DFT results

1. LuNi4Ga2Al (R-3m), -0.5% biaxial strain in the (10-10) plane: MACE-MPA-0 (machine-learned potential) atomic volume 13.9 Å^3/atom
2. Rh₅Ge (#12), under biaxial strain of -1.5% in the (001) plane: r2SCAN cell parameter a 4.597 Å, lattice constant b 7.999 Å, unit-cell edge length c 4.678 Å, density ρ 11.98 g/cm^3, average nearest-neighbour interatomic distance 2.646 Å, shortest Ge–neighbor distance in the first coordination shell 2.655 Å